First-principles data

Compound & Symmetry & Case & Method & Remark & Result & observed \\
\hline
ScNbH$_2$ (scandium niobium hydride) & No. 47 & neutral Nb-on-Sc antisite defect, 32-site supercell & DFT-PBE & - & density of states within about 0.4 eV of the Fermi energy 0.512 states/eV per atom & - \\
NbW$_2$MoSe$_8$ (niobium tungsten molybdenum selenide) & No. 25 & - & r2SCAN+rVV10 & - & density of states within about 0.4 eV of the Fermi energy 0.235 states/eV per atom & - \\
ordered CaI$_{1.25}$Br$_{0.75}$ & No. 8 & - & revPBE & doubtful: it includes the strain energy of another functional's geometry & formation energy from the elements -1.8 eV/atom & - \\
sellaite (magnesium fluoride) & - & - & HSE06@PBE & - & calculated E$_g$ 9.3 eV & band gap 12.2 eV \\